DFT results

Ge₆Si₃C (Cm) | PBE (remark: doubtful: it includes the strain energy of another functional's geometry) | excess enthalpy over a mechanical mixture of Cm Ge₃Si₂ and Cm Ge₃C₂ 46.75 meV/atom